First-principles data

Formula	Space group	Theory	Remark	Calculated Eg^SOC [eV]
Ni9Pd2Pt	P4/mmm	r²SCAN	-	0.00
Au5Ca4Cu2	P2/m	r²SCAN	-	0.00
HfIr12Sc3	P4/mmm	r²SCAN	-	0.00
CaMg30O32Zn	P4/mmm	HSE06	-	6.02
D022 hafnium trialuminide	-	r²SCAN	-	0.00
Bi2Mg8Pt	C2/m	HSE06	-	0.00
AlCuIr2Zn2Zr3	Amm2	r²SCAN	-	0.00
HfRhSi2	Pnma	r²SCAN	-	0.00
AlHfNTi2	Cmcm	r²SCAN	-	0.00
Al9La3Pt2	Immm	r²SCAN	-	0.00
Au2SSe3Y6	C2/m	HSE06	-	0.00
InO8Rb4Y3	R-3m	HSE06	-	4.30
AuCa3Ge3	C2/m	r²SCAN	-	0.00
AuCoNb	Cmcm	r²SCAN	-	0.00
Zr6Co5Ir	Cmmm	r²SCAN	-	0.00
Au3Pd8	C2/m	r²SCAN	-	0.00
SrTe4Zr	Cmcm	r²SCAN+rVV10	-	0.00
HSbZr	P-6m2	r²SCAN	-	0.00
CuSbYb	P63/mmc	HSE06	-	0.00
N4RaSr	C2	r²SCAN	-	0.00
Mo4VW8	R-3m	r²SCAN	-	0.00
NbOsTe4	Pmn21	HSE06	-	0.00
Ba3In2Sn4	C2/m	HSE06	-	0.00
Hf5MnSb2	I4/mcm	r²SCAN	-	0.00
GeLaRe4Si	Amm2	r²SCAN	-	0.00
Co2Pt3Rh3	Pmmm	r²SCAN	-	0.00
CaCd2Pb2Sr	P3m1	HSE06	-	0.00
MgHfPt	Pnma	r²SCAN	-	0.00
Au2SnTb2	P4/mbm	r²SCAN	4f levels left out	0.00
AsFrHg	P63/mmc	HSE06	-	0.22
Ba2BiMnTe5	Cmc21	r²SCAN+rVV10	-	0.00
Sr5Pt2Au2	Cmce	r²SCAN	-	0.00